Ge3N4 (P31c) by r²SCAN => κ_L along a at 300 K (BTE, r2SCAN) 38.62 W m-1 K-1, BTE-calculated b-direction phonon thermal conductivity κ_ph at 300 K in r2SCAN 38.62 W m-1 K-1, κ_L along c at 300 K (r2SCAN-BTE) 59.23 W m-1 K-1, mean free path above which phonons carry half of the heat at 300 K (Boltzmann transport, r²SCAN) 347.7 nm, κ_L (avg., isotopically pure, 300 K, r2SCAN-BTE) 49.41 W m-1 K-1, four-phonon scattering rate of heat-carrying phonons normalized to their total rate at 300 K (Boltzmann equation, r2SCAN functional) 2.8 %
Sr9Sn3O2 (P-3m1) by r²SCAN => magnetic moment per atom 0.00 μB/atom
Ca5YO6 (#12) by r²SCAN => magnetic moment per atom 0.00 μB/atom
Ca3MgTe4 (#65) by r2SCAN+rVV10 => atomic volume 30.5 Å3/atom
Mg2WPt9 (#123) by r²SCAN => magnetic moment per atom 0.00 μB/atom
Cu2Al2Se3S (C2), (11-1) surface by r2SCAN+rVV10 => γ_surf 0.65 J/m²
DyZr2 (#63) by Meep, on r2SCAN => image contrast of the mask's dense lines 93.2 %, mask's best-focus shift between two pitches 14.1 nm
BaCuBi (P63/mmc) by r²SCAN => G 28 GPa, modulus of elasticity in tension 70 GPa